According to r²SCAN+rVV10, Pm-3m LaMg(100) on P-31m BaSb2O6(10-11) (remark: this method failed a lab check: work of separation) has a separation work of 4.65 J/m².
According to r²SCAN+rVV10, Bi$_2$TeO$_5$(100) (Aem2) on a SrTiO$_3$(100) (Pm$\bar{3}$m) substrate has a separation work of 1.28 J/m², a minimum distance across the interface d$_{min}$ of 2.08 Å and an interface dipole potential of -0.567 eV.
According to r²SCAN+rVV10, Lu$_2$Sn$_2$O$_7$(110) (Fd$\bar{3}$m) on a HfO$_2$(100) (P4$_2$/nmc) substrate has a separation work of 1.98 J/m², a minimum distance across the interface d$_{min}$ of 2.04 Å and an interface dipole potential of 0.0681 eV.
According to r²SCAN+rVV10, BaPd(010) (Cmcm) on a CuPN$_2$(101) (I$\bar{4}$2d) substrate (remark: this method failed a lab check: work of separation) has a separation work of 2.30 J/m².
At the r²SCAN+rVV10 level, P63/mmc Mg(0001) on Cmc21 Mg2PN3(100) shows a minimum distance across the interface d$_{min}$ of 2.11 Å and an interface dipole potential of 1.60 eV.
At the HSE06 hybrid DFT level, CaBe$_2$As$_2$ (P$\bar{3}$m1) shows a hole Fermi surface complexity factor (HSE06) of 0.9, a HSE06 hole effective mass along the lightest direction of 0.23 mₑ, a largest eigenvalue of the HSE06 hole effective mass tensor of 0.52 mₑ, a minimum same-k energy spacing between the topmost valence band and the next near the valence band maximum in HSE06 of 0.15 eV, an assured p-type complexity factor at the HSE06 level of 0.9 and an assured m*$_{DOS}$,h (HSE06) of 0.27 mₑ.
At the r²SCAN+rVV10 with HSE06 band edges level, AlAs(100) (F$\bar{4}$3m) contacted by Cu(100) (Fm$\bar{3}$m) (remark: this method failed a lab check: a barrier's change between two metals on one substrate) shows a barrier height Φ$_{Bn}$ of 1.28 eV and a barrier height Φ$_{Bp}$ of 0.698 eV.
At the r²SCAN+rVV10 level, a (10$\bar{1}$1)-oriented surface of Hf$_3$Ta$_2$Ge$_3$ (P6$_3$/mcm) shows an E$_{surf}$ of 2.5 J/m².